DFT results

Task: estimate the PET-MAD-S 1.6 (machine-learned potential) result for ZnCdSeTe in R3m.
Answer: E_f -0.69 eV/atom